Computed values

| crystal | space group | system | functional | result |
|---|---|---|---|---|
| K2H2Te | C2/c | - | GGA-PBEsol | shear modulus (Hill average) 5.04 GPa; Young's modulus (Hill average) 13.53 GPa; Poisson's ratio (Hill average) 0.343; longitudinal speed of sound in a polycrystal 2.842 km/s; transverse speed of sound in a polycrystal 1.391 km/s |
| ordered Hf₀.₅Zr₁.₅ZnAl₃ | R3m | - | PET-OMat-S (machine-learned potential) | shear modulus (Hill average) 90.46 GPa; Young's modulus (Hill average) 214.1 GPa; elastic constant C11 234.7 GPa; elastic constant C12 50.23 GPa; elastic constant C13 51.52 GPa; elastic constant C33 238.7 GPa |
| TiTa₂Fe₃ | P4/mmm | - | MACE-MPA-0 (machine-learned potential) | shear modulus (Hill average) 76.61 GPa; Young's modulus (Hill average) 203.3 GPa; elastic constant C11 293.7 GPa; elastic constant C12 136.0 GPa; elastic constant C13 151.2 GPa; elastic constant C33 297.5 GPa |
| ordered Sc₀.₂Al₀.₈N | Imm2 | - | GGA-PBEsol | shear modulus (Hill average) 88.78 GPa; Young's modulus (Hill average) 230.0 GPa; Poisson's ratio (Hill average) 0.295; longitudinal speed of sound in a polycrystal 9.602 km/s; transverse speed of sound in a polycrystal 5.177 km/s |
| Li2BaCrO4 | I-42m | on the lattice of Li2SrCrO4 | HSE06 hybrid DFT | shear modulus (Hill average) 34.44 GPa; Young's modulus (Hill average) 94.77 GPa; elastic constant C11 192.9 GPa; elastic constant C12 100.7 GPa; elastic constant C13 90.29 GPa; elastic constant C33 197.6 GPa |
| LiAcFeH6 | P3m1 | - | GGA-PBEsol | shear modulus (Hill average) 26.64 GPa; Young's modulus (Hill average) 70.49 GPa; elastic constant C11 117.7 GPa; elastic constant C12 44.32 GPa; elastic constant C13 41.22 GPa |
| IrRu | P-3m1 | - | SevenNet-l3i5 (machine-learned potential) | shear modulus (Hill average) 98.54 GPa; Young's modulus (Hill average) 269.4 GPa; elastic constant C11 463.1 GPa; elastic constant C12 270.8 GPa; elastic constant C13 265.5 GPa; elastic constant C33 510.1 GPa |
| TiPtPb | F4̄3m | on the lattice of HfPtPb | PET-OMAD-S (machine-learned potential) | shear modulus (Hill average) 38.44 GPa; Young's modulus (Hill average) 101.6 GPa; elastic constant C11 137.6 GPa; elastic constant C12 73.16 GPa; elastic constant C44 43.25 GPa; Poisson's ratio (Hill average) 0.321 |
| TbPdAl₅ | P4/mmm | - | PET-OMat-S (machine-learned potential) | shear modulus (Hill average) 56.32 GPa; Young's modulus (Hill average) 138.9 GPa; elastic constant C11 174.4 GPa; elastic constant C12 24.40 GPa; elastic constant C13 54.02 GPa; elastic constant C33 167.5 GPa |
| Cs2NiBi2 | Cmcm | - | PET-OMat-S (machine-learned potential) | shear modulus (Hill average) 4.33 GPa; Young's modulus (Hill average) 11.58 GPa; Poisson's ratio (Hill average) 0.338; longitudinal speed of sound in a polycrystal 1.724 km/s; transverse speed of sound in a polycrystal 0.853 km/s; elastic Debye temperature 82.35 K |
| WPt5 | P4/mmm | - | r2SCAN meta-GGA | shear modulus (Hill average) 83.20 GPa; Young's modulus (Hill average) 226.8 GPa; elastic constant C11 444.6 GPa; elastic constant C12 152.3 GPa; elastic constant C13 228.4 GPa; elastic constant C33 380.2 GPa |
| Sc₅Co₄In | P4/mmm | - | PET-OMat-S (machine-learned potential) | shear modulus (Hill average) 45.15 GPa; Young's modulus (Hill average) 116.4 GPa; elastic constant C11 163.2 GPa; elastic constant C12 45.63 GPa; elastic constant C13 68.47 GPa; elastic constant C33 135.1 GPa |
| ordered Mg₁.₅Zn₀.₅AlPN₄ | P1 | - | PET-OMat-S (machine-learned potential) | shear modulus (Hill average) 91.75 GPa; Young's modulus (Hill average) 231.7 GPa; Poisson's ratio (Hill average) 0.263; longitudinal speed of sound in a polycrystal 9.044 km/s; transverse speed of sound in a polycrystal 5.132 km/s; elastic Debye temperature 765.9 K |
| RbTlCu4Cl4I2 | Pm | - | PET-MAD-S 1.6 (machine-learned potential) | shear modulus (Hill average) 10.82 GPa; Young's modulus (Hill average) 27.11 GPa; Poisson's ratio (Hill average) 0.253; longitudinal speed of sound in a polycrystal 2.588 km/s; transverse speed of sound in a polycrystal 1.488 km/s; elastic Debye temperature 164.8 K |
| MoPdSe₄ | P2₁/c | - | SevenNet-0 (machine-learned potential) | shear modulus (Hill average) 19.36 GPa; Young's modulus (Hill average) 53.74 GPa; Poisson's ratio (Hill average) 0.388; longitudinal speed of sound in a polycrystal 3.856 km/s; transverse speed of sound in a polycrystal 1.650 km/s; elastic Debye temperature 203.9 K |
| Hf4Co2NiIr | Pmm2 | - | PET-OMat-S (machine-learned potential) | shear modulus (Hill average) 38.17 GPa; Young's modulus (Hill average) 106.1 GPa; Poisson's ratio (Hill average) 0.390; longitudinal speed of sound in a polycrystal 3.954 km/s; transverse speed of sound in a polycrystal 1.678 km/s; elastic Debye temperature 221.5 K |